r²SCAN+D3(BJ) gives BGaP$_2$ in No. 8 (remark: doubtful: it includes the strain energy of another functional's geometry) a BP–GaP mixing energy (P63mc endmembers as reference) of 245.1 meV per atom.